Simulation summary

* monoclinic La4GeTeS2 (P2/m, no. 10): r2SCAN+rVV10 maximum ρλ over the transport axes 32.3 ×10⁻¹⁶ Ω m²
* SrGa2Ge2 (Pnma): r²SCAN average QTAIM atomic volume of Sr 20.7 Å3, average QTAIM atomic volume of Ga 19.7 Å3, average QTAIM atomic volume of Ge 27.2 Å3
* triclinic niobium(V) oxynitride (P1, no. 1): r²SCAN niobium 4d occupation number per atom 2.6, occupied Nb 4d band center relative to the valence band maximum -4.04 eV, oxygen 2p occupation number per atom 4.8, occupied O 2p band center relative to the valence band maximum -3.64 eV, nitrogen 2p occupation number per atom 4.0, occupied N 2p band center relative to the valence band maximum -2.59 eV
* tetragonal intermetallic Sc2NiAu (P4/mmm, no. 123): r²SCAN 400–700 nm absorption cross section per volume of a sphere in water in the small-particle limit 22 μm²/μm³, 700–1350 nm absorption cross section per volume of a sphere in water in the small-particle limit 11 μm²/μm³
* tetragonal scandium iridium palladium silicide (Sc2IrPd3Si4) (P-4m2, no. 115): r²SCAN C11 223 GPa, C12 122 GPa, C13 142 GPa, C33 219 GPa, C44 47.0 GPa, C66 94.6 GPa
* rhombohedral cesium lead cobalt bromide (CsPbCo2Br8) (R-3, no. 148): r2SCAN+U+rVV10 V/N 32.3 Å³/atom
* monoclinic intermetallic Rh4Sn3Bi (Pm, no. 6): r²SCAN reflectivity at 450 nm 46 %, reflectivity at 550 nm 52 %, reflectivity at 633 nm 56 %, reflectivity at 650 nm 57 %
* FeRuRhGe (F-43m): r2SCAN with spin–orbit coupling mL(Fe) with spins along the a direction 0.050 μB, mL(Ru) with spins along the a direction 0.005 μB, mL(Rh) with spins along the a direction 0.022 μB
* monoclinic thulium cobalt silicide (Tm2Co3Si5) (C2/c, no. 15): r²SCAN thulium 5d occupation number per atom 2.5, centre of gravity of the occupied Tm 5d states with respect to the Fermi energy -3.37 eV, cobalt 3d occupation number per atom 8.0, centre of gravity of the occupied Co 3d states with respect to the Fermi energy -2.14 eV, silicon 3p occupation number per atom 2.8, centre of gravity of the occupied Si 3p states with respect to the Fermi energy -4.17 eV
* tetragonal intermetallic Nb5VSn2 (P-4m2, no. 115): r²SCAN niobium 4d occupation number per atom 4.3, centre of gravity of the occupied Nb 4d states with respect to the Fermi energy -1.87 eV, vanadium 3d occupation number per atom 3.8, centre of gravity of the occupied V 3d states with respect to the Fermi energy -1.41 eV, tin 5s occupation number per atom 1.2, centre of gravity of the occupied Sn 5s states with respect to the Fermi energy -8.40 eV
* ScHfCu2Ge2 (P3m1): r²SCAN real part of the dielectric constant at a wavelength of 633 nm 4.9, imaginary part of the dielectric function at 633 nm 29
* tetragonal zirconium zinc antimonide (Zr5ZnSb2) (I4/mcm, no. 140): r²SCAN Zn–Zn nearest-neighbor distance 2.77 Å, Zr–Zr nearest-neighbor distance 2.77 Å, Zr–Zn nearest-neighbor distance 2.88 Å, Zr–Sb nearest-neighbor distance 2.92 Å
* monoclinic Sn3AsSe2 (C2/c, no. 15): r2SCAN+rVV10 Drude plasma energy ħΩ_p 4.43 eV, rms band velocity at the Fermi level 7.47 ×10⁵ m/s, λ × ρ0 20.0 ×10⁻¹⁶ Ω m², lowest plasma frequency ωp 4.28 eV, maximum Drude plasma frequency 4.68 eV, ρ0λ along the best axis 18.5 ×10⁻¹⁶ Ω m²
* monoclinic thallium indium iodide (Tl5InI6) (C2/m, no. 12): r2SCAN+rVV10 In–I nearest-neighbor distance 3.45 Å, Tl–I nearest-neighbor distance 3.47 Å
* hexagonal lanthanum copper telluride (La6CuTe2) (P-62m, no. 189): r2SCAN+rVV10 density ρ 6.88 g/cm^3
* orthorhombic silver ruthenium oxide (AgRuO3) (Pmmm, no. 47): r²SCAN interband imaginary permittivity ε″ at 0.5 eV 6.1, interband imaginary permittivity ε″ at 0.75 eV 9.1, interband imaginary permittivity ε″ at 1 eV 21, interband imaginary permittivity ε″ at 1.25 eV 23, interband imaginary permittivity ε″ at 1.5 eV 16, interband imaginary permittivity ε″ at 2 eV 6.8